{"compound": "Li2In2Ta3NbN8", "space_group": "C222", "method": "DFT (r2SCAN)", "remark": "doubtful: it includes the strain energy of another functional's geometry", "energy of mixing from LiInTa2N4 and LiInNb2N4 in the I-4m2 structure [meV/atom]": -12.10}